Calculated properties

formula & case & functional & remark & quadrupole coupling C_Q of ⁷¹Ga [MHz] & field-gradient asymmetry η \\
\hline
InGaZnO4 (amorphous) & Ga atom (with a share of the trapped electrons; neighbours O at 1.86, 1.90 and 1.94 Å; nearest metal Ga at 2.46 Å; 5.19 Å from the defect) at an O vacancy holding one H (charge -1; as H on metal; the missing O was bonded to 2 In and 2 Zn; nearest metals In at 2.0 Å, Zn at 2.0 Å, In at 2.5 Å, Zn at 2.8 Å and Ga at 3.6 Å) & r2SCAN & such values missed their lab check; a learned potential made the glass; it may ionize in a larger cell; metals trap two of the electrons, and in HSE06 such forms are almost never as stable as charge +1 & -18.2 & 0.64 \\